{"compound": "GaAlIn3BP6", "space_group": "Cm", "method": "PET-MAD-S 1.6+D3(BJ) (machine-learned potential)", "shear modulus (VRH average) [GPa]": 42.15, "modulus of elasticity (Hill average) [GPa]": 107.7, "max. Γ phonon freq. (computed cell) [cm^-1]": 662.9, "Poisson's ratio (Hill)": 0.278, "Vickers hardness HV from an empirical formula [GPa]": 6.365, "longitudinal wave speed cL in a polycrystal [km/s]": 5.698}
{"compound": "Zr₄Co", "space_group": "Ibam", "method": "PET-OMat-S (machine-learned potential)", "shear modulus (VRH average) [GPa]": 25.31, "modulus of elasticity (Hill average) [GPa]": 69.62, "Poisson's ratio (Hill)": 0.375, "longitudinal wave speed cL in a polycrystal [km/s]": 4.311, "shear sound speed (polycrystalline) [km/s]": 1.928, "Debye temperature from elastic constants [K]": 236.0}
{"compound": "MgRu₂Al₃", "space_group": "P4/mmm", "method": "SevenNet-l3i5 (machine-learned potential)", "shear modulus (VRH average) [GPa]": 46.58, "modulus of elasticity (Hill average) [GPa]": 123.4, "single-crystal elastic constant C11 [GPa]": 204.7, "single-crystal elastic constant C12 [GPa]": 120.7, "single-crystal elastic constant C13 [GPa]": 82.74, "single-crystal elastic constant C33 [GPa]": 125.8}
{"compound": "Ta₃V₃Si₂Ge", "space_group": "P6̄", "method": "SevenNet-l3i5 (machine-learned potential)", "shear modulus (VRH average) [GPa]": 72.13, "modulus of elasticity (Hill average) [GPa]": 191.6, "max. Γ phonon freq. (computed cell) [cm^-1]": 376.1, "ΔH_mix relative to TaVGe (P6̄2m) and TaVSi (P6̄2m) [meV per atom]": -14.54, "Poisson's ratio (Hill)": 0.328, "longitudinal wave speed cL in a polycrystal [km/s]": 5.255}
{"compound": "Mg₂HfTi₃O₁₀", "space_group": "Cm", "method": "PBEsol", "shear modulus (VRH average) [GPa]": 70.02, "modulus of elasticity (Hill average) [GPa]": 184.1, "Poisson's ratio (Hill)": 0.315}
{"compound": "TiTa6W5", "space_group": "Immm", "method": "EAM (force field)", "shear modulus (VRH average) [GPa]": 90.67, "modulus of elasticity (Hill average) [GPa]": 238.6, "Poisson's ratio (Hill)": 0.316, "longitudinal wave speed cL in a polycrystal [km/s]": 4.487, "shear sound speed (polycrystalline) [km/s]": 2.328, "Debye temperature from elastic constants [K]": 301.8}
{"compound": "Sr₄BiSbO", "space_group": "Cmcm", "method": "MACE-MPA-0 (machine-learned potential)", "shear modulus (VRH average) [GPa]": 25.87, "modulus of elasticity (Hill average) [GPa]": 63.91, "max. Γ phonon freq. (computed cell) [cm^-1]": 344.1, "ΔH_mix relative to Sr₄Bi₂O (I4/mmm) and Sr₄Sb₂O (I4/mmm) [meV per atom]": 4.522, "Poisson's ratio (Hill)": 0.235, "longitudinal wave speed cL in a polycrystal [km/s]": 3.774}
{"compound": "ZrSnS₂Se₂", "space_group": "Pmn2₁", "method": "PET-OMat-S+D3(BJ) (machine-learned potential)", "shear modulus (VRH average) [GPa]": 18.12, "modulus of elasticity (Hill average) [GPa]": 46.37, "Poisson's ratio (Hill)": 0.280}
{"compound": "Ge₅S₂Se₂Te", "space_group": "Cm", "method": "PBEsol", "shear modulus (VRH average) [GPa]": 25.88, "modulus of elasticity (Hill average) [GPa]": 65.27, "Poisson's ratio (Hill)": 0.261, "longitudinal wave speed cL in a polycrystal [km/s]": 3.844, "shear sound speed (polycrystalline) [km/s]": 2.187, "Debye temperature from elastic constants [K]": 258.8}
{"compound": "CaLaCuTe₃", "space_group": "P2₁/m", "method": "PBEsol", "shear modulus (VRH average) [GPa]": 13.47, "modulus of elasticity (Hill average) [GPa]": 35.98, "Poisson's ratio (Hill)": 0.336, "longitudinal wave speed cL in a polycrystal [km/s]": 3.091, "shear sound speed (polycrystalline) [km/s]": 1.537}
{"compound": "Cd₄Zn₆Te₃SSe₆", "space_group": "Pm", "method": "PET-OMat-S (machine-learned potential)", "shear modulus (VRH average) [GPa]": 19.79, "modulus of elasticity (Hill average) [GPa]": 51.86, "max. Γ phonon freq. (computed cell) [cm^-1]": 262.3, "ΔH_mix relative to Cd₂Zn₃S₂Se₃ (R3m) and Cd₂Zn₃Te₂Se₃ (R3m) [meV per atom]": 12.18, "Poisson's ratio (Hill)": 0.311, "longitudinal wave speed cL in a polycrystal [km/s]": 3.708}
{"compound": "In₅As₂Sb₃", "space_group": "Cm", "method": "SevenNet-l3i5 (machine-learned potential)", "shear modulus (VRH average) [GPa]": 15.19, "modulus of elasticity (Hill average) [GPa]": 40.54, "Poisson's ratio (Hill)": 0.334, "Vickers hardness HV from an empirical formula [GPa]": 2.294, "longitudinal wave speed cL in a polycrystal [km/s]": 3.370, "shear sound speed (polycrystalline) [km/s]": 1.682}
{"compound": "LiAgAlGaS₄", "space_group": "I4̄", "method": "HSE06", "shear modulus (VRH average) [GPa]": 23.81, "modulus of elasticity (Hill average) [GPa]": 62.50, "single-crystal elastic constant C11 [GPa]": 77.11, "single-crystal elastic constant C12 [GPa]": 40.84, "single-crystal elastic constant C13 [GPa]": 47.71, "single-crystal elastic constant C33 [GPa]": 73.73}
{"compound": "Sc₂IrPt₃", "space_group": "R3̄m", "method": "PET-OMat-S (machine-learned potential)", "shear modulus (VRH average) [GPa]": 85.28, "modulus of elasticity (Hill average) [GPa]": 221.7, "single-crystal elastic constant C11 [GPa]": 313.4, "single-crystal elastic constant C12 [GPa]": 135.5, "single-crystal elastic constant C13 [GPa]": 104.0, "single-crystal elastic constant C33 [GPa]": 349.3}
{"compound": "Ni10InSn5", "space_group": "Immm", "method": "PET-OMat-S (machine-learned potential)", "shear modulus (VRH average) [GPa]": 32.47, "modulus of elasticity (Hill average) [GPa]": 90.12, "max. Γ phonon freq. (computed cell) [cm^-1]": 255.6, "Poisson's ratio (Hill)": 0.388, "longitudinal wave speed cL in a polycrystal [km/s]": 4.364, "shear sound speed (polycrystalline) [km/s]": 1.868}
{"compound": "Co₃Pt₂Ni₄", "space_group": "C2/m", "method": "EAM (force field)", "shear modulus (VRH average) [GPa]": 62.96, "modulus of elasticity (Hill average) [GPa]": 170.9, "Poisson's ratio (Hill)": 0.357, "longitudinal wave speed cL in a polycrystal [km/s]": 4.698, "shear sound speed (polycrystalline) [km/s]": 2.215, "Debye temperature from elastic constants [K]": 328.5}
{"compound": "TiMo₃Ga₂C₂", "space_group": "P3m1", "method": "PET-MAD-S 1.6 (machine-learned potential)", "shear modulus (VRH average) [GPa]": 79.33, "modulus of elasticity (Hill average) [GPa]": 204.3, "single-crystal elastic constant C11 [GPa]": 243.4, "single-crystal elastic constant C12 [GPa]": 95.47, "single-crystal elastic constant C13 [GPa]": 132.2, "single-crystal elastic constant C33 [GPa]": 238.1}
{"compound": "Ta₃Cr₂Mn", "space_group": "Cmmm", "method": "PET-OMat-S (machine-learned potential)", "shear modulus (VRH average) [GPa]": 82.88, "modulus of elasticity (Hill average) [GPa]": 221.0, "max. Γ phonon freq. (computed cell) [cm^-1]": 267.3, "ΔH_mix relative to Cr₅Mn (Cmmm) and Ta₅Mn (Cmmm) [meV per atom]": -112.3, "Poisson's ratio (Hill)": 0.333, "longitudinal wave speed cL in a polycrystal [km/s]": 5.005}
{"compound": "Ti₂Cr₂C₃", "space_group": "C2/m", "method": "SevenNet-0 (machine-learned potential)", "shear modulus (VRH average) [GPa]": 86.37, "modulus of elasticity (Hill average) [GPa]": 219.9, "Poisson's ratio (Hill)": 0.273, "longitudinal wave speed cL in a polycrystal [km/s]": 7.277, "shear sound speed (polycrystalline) [km/s]": 4.065, "Debye temperature from elastic constants [K]": 611.4}
{"compound": "Cs₂GeCl₄Br₂", "space_group": "I4/mmm", "method": "PBEsol", "shear modulus (VRH average) [GPa]": 6.55, "modulus of elasticity (Hill average) [GPa]": 16.63, "single-crystal elastic constant C11 [GPa]": 22.75, "single-crystal elastic constant C12 [GPa]": 6.00, "single-crystal elastic constant C13 [GPa]": 8.69}
{"compound": "Mg₂Fe₃P", "space_group": "R3̄m", "method": "PET-OMat-S (machine-learned potential)", "remark": "not the ground state", "shear modulus (VRH average) [GPa]": 73.04, "modulus of elasticity (Hill average) [GPa]": 175.2, "single-crystal elastic constant C11 [GPa]": 197.8, "single-crystal elastic constant C12 [GPa]": 43.11, "single-crystal elastic constant C13 [GPa]": 45.20, "single-crystal elastic constant C33 [GPa]": 213.1}
{"compound": "Ir₈Mg₅CdSi₂", "space_group": "Amm2", "method": "MACE-MPA-0 (machine-learned potential)", "shear modulus (VRH average) [GPa]": 77.20, "modulus of elasticity (Hill average) [GPa]": 204.4, "max. Γ phonon freq. (computed cell) [cm^-1]": 363.4, "Poisson's ratio (Hill)": 0.324, "longitudinal wave speed cL in a polycrystal [km/s]": 4.766, "shear sound speed (polycrystalline) [km/s]": 2.433}
{"compound": "Ti₄ZnN₃", "space_group": "P6₃/mmc", "method": "PET-OMat-S (machine-learned potential)", "shear modulus (VRH average) [GPa]": 100.7, "modulus of elasticity (Hill average) [GPa]": 253.0, "single-crystal elastic constant C11 [GPa]": 337.6, "single-crystal elastic constant C12 [GPa]": 102.8, "single-crystal elastic constant C13 [GPa]": 100.6, "single-crystal elastic constant C33 [GPa]": 278.0}
{"compound": "ZrCo₄P₂", "space_group": "P4₂/mnm", "method": "r2SCAN", "remark": "doubtful", "shear modulus (VRH average) [GPa]": 94.75, "modulus of elasticity (Hill average) [GPa]": 240.3, "single-crystal elastic constant C11 [GPa]": 314.9, "single-crystal elastic constant C12 [GPa]": 156.8, "single-crystal elastic constant C13 [GPa]": 109.7, "single-crystal elastic constant C33 [GPa]": 216.6}